Ca<sub>2</sub>In<sub>2</sub>O<sub>5</sub> [Ima2, no. 46], electron transport by r²SCAN + SOC → Seebeck coefficient (1e+18 cm⁻³ doping, 900 K) -507 uV/K, Seebeck coefficient (1e+19 cm⁻³ doping, 900 K) -311 uV/K, Seebeck coefficient (1e+20 cm⁻³ doping, 900 K) -136 uV/K
Ag2GeSiTe4 [Fmm2], electrons by r²SCAN + SOC (remark: The undoped crystal's own electrons and holes change the coefficient by 10 μV/K or more up to 10¹⁸ per cm³ at 300 K, up to 10¹⁹ at 600 K and up to 10¹⁹ at 900 K, and the second set's often at heavier doping and lower temperature too. Those values hang on the gap, and on giving electrons and holes the same relaxation time. r2SCAN usually makes a gap too narrow. HSE06 gives these bands a gap of 0.41 eV) → Seebeck coefficient (1e+18 cm⁻³ doping, 900 K) -42 uV/K, Seebeck coefficient (1e+19 cm⁻³ doping, 900 K) -87 uV/K, Seebeck coefficient (1e+20 cm⁻³ doping, 900 K) -170 uV/K
AgCd2AlTe4 [I-42m], electrons by r²SCAN + SOC → Seebeck coefficient (1e+18 cm⁻³ doping, 900 K) -375 uV/K, Seebeck coefficient (1e+19 cm⁻³ doping, 900 K) -191 uV/K, Seebeck coefficient (1e+20 cm⁻³ doping, 900 K) -84 uV/K
AgCuIn<sub>2</sub>Sn<sub>2</sub>S<sub>8</sub> [Imm2, no. 44], electron transport by r²SCAN + SOC (remark: The undoped crystal's own electrons and holes change the coefficient by 10 μV/K or more up to 10¹⁸ per cm³ at 900 K, and the second set's often at heavier doping and lower temperature too. Those values hang on the gap, and on giving electrons and holes the same relaxation time. r2SCAN usually makes a gap too narrow. HSE06 gives these bands a gap of 1.38 eV) → Seebeck coefficient (1e+18 cm⁻³ doping, 900 K) -363 uV/K, Seebeck coefficient (1e+19 cm⁻³ doping, 900 K) -332 uV/K, Seebeck coefficient (1e+20 cm⁻³ doping, 900 K) -191 uV/K
YTaO4 [P21/c], electrons by HSE06 + SOC → Seebeck coefficient (1e+18 cm⁻³ doping, 900 K) -798 uV/K, Seebeck coefficient (1e+19 cm⁻³ doping, 900 K) -599 uV/K, Seebeck coefficient (1e+20 cm⁻³ doping, 900 K) -401 uV/K, Seebeck coefficient (1e+21 cm⁻³ doping, 900 K) -205 uV/K
SrScSi<sub>4</sub>N<sub>7</sub> [P6<sub>3</sub>mc, no. 186], hole carriers by r²SCAN + SOC → Seebeck coefficient (1e+18 cm⁻³ doping, 900 K) 783 uV/K, Seebeck coefficient (1e+19 cm⁻³ doping, 900 K) 584 uV/K, Seebeck coefficient (1e+20 cm⁻³ doping, 900 K) 386 uV/K, Seebeck coefficient (1e+21 cm⁻³ doping, 900 K) 187 uV/K
ScNbNi<sub>2</sub>Sn<sub>2</sub> [R3m, no. 160], electron transport by r²SCAN + SOC (remark: The undoped crystal's own electrons and holes change the coefficient by 10 μV/K or more up to 10¹⁹ per cm³ at 600 K and up to 10²⁰ at 900 K, and the second set's often at heavier doping and lower temperature too. Those values hang on the gap, and on giving electrons and holes the same relaxation time. HSE06 gives these bands a gap of 0.60 eV) → Seebeck coefficient (1e+18 cm⁻³ doping, 900 K) -148 uV/K, Seebeck coefficient (1e+19 cm⁻³ doping, 900 K) -210 uV/K, Seebeck coefficient (1e+20 cm⁻³ doping, 900 K) -322 uV/K, Seebeck coefficient (1e+21 cm⁻³ doping, 900 K) -157 uV/K
Ba<sub>2</sub>La<sub>2</sub>O<sub>5</sub> [Pnma, no. 62], electron transport by HSE06 + SOC → Seebeck coefficient (1e+18 cm⁻³ doping, 900 K) -551 uV/K, Seebeck coefficient (1e+19 cm⁻³ doping, 900 K) -354 uV/K, Seebeck coefficient (1e+20 cm⁻³ doping, 900 K) -169 uV/K
C<sub>8</sub>H<sub>6</sub>Br<sub>2</sub>HgN<sub>4</sub> [P2<sub>1</sub>/c, no. 14], hole carriers by HSE06 + SOC → Seebeck coefficient (1e+18 cm⁻³ doping, 900 K) 709 uV/K, Seebeck coefficient (1e+19 cm⁻³ doping, 900 K) 511 uV/K, Seebeck coefficient (1e+20 cm⁻³ doping, 900 K) 314 uV/K, Seebeck coefficient (1e+21 cm⁻³ doping, 900 K) 129 uV/K
AgBiSnS<sub>3</sub> [P2<sub>1</sub>/m, no. 11], electron transport by r²SCAN + SOC (remark: The undoped crystal's own electrons and holes change the coefficient by 10 μV/K or more up to 10¹⁸ per cm³ at 900 K, and the second set's often at heavier doping and lower temperature too. Those values hang on the gap, and on giving electrons and holes the same relaxation time. r2SCAN usually makes a gap too narrow. HSE06 gives these bands a gap of 1.23 eV) → Seebeck coefficient (1e+18 cm⁻³ doping, 900 K) -423 uV/K, Seebeck coefficient (1e+19 cm⁻³ doping, 900 K) -503 uV/K, Seebeck coefficient (1e+20 cm⁻³ doping, 900 K) -314 uV/K, Seebeck coefficient (1e+21 cm⁻³ doping, 900 K) -132 uV/K
RuBr<sub>3</sub> [Pmmn, no. 59], electron transport by HSE06 + SOC → Seebeck coefficient (1e+18 cm⁻³ doping, 900 K) -536 uV/K, Seebeck coefficient (1e+19 cm⁻³ doping, 900 K) -527 uV/K, Seebeck coefficient (1e+20 cm⁻³ doping, 900 K) -334 uV/K, Seebeck coefficient (1e+21 cm⁻³ doping, 900 K) -136 uV/K
Cd2SeS [I-42d], holes by r²SCAN + SOC → Seebeck coefficient (1e+18 cm⁻³ doping, 900 K) 714 uV/K, Seebeck coefficient (1e+19 cm⁻³ doping, 900 K) 519 uV/K, Seebeck coefficient (1e+20 cm⁻³ doping, 900 K) 325 uV/K, Seebeck coefficient (1e+21 cm⁻³ doping, 900 K) 156 uV/K